| compound | space group | method | remark | ΔE_mix vs. P4/mmm RbMgH2F and P4/mmm RbMgH2Cl [meV per atom] |
|---|---|---|---|---|
| Rb2Mg2H4ClF | I4/mmm | DFT-HSE06 | doubtful: the cell and its end members may not have kept one structure | 22.00 |